compound & space group & case & functional & calculated bandgap energy [eV] & experiment \\
\hline
InF$_3$ & R$\bar{3}$c & -1% isotropic strain within the (0001) plane & PBE0@PBE & 7.17 & unstrained InF3 (R-3c): band gap 8.2 eV \\
ZrPt7 & Fm-3m & -1.5% uniaxial strain along [111] & r2SCAN meta-GGA & 0.00 & - \\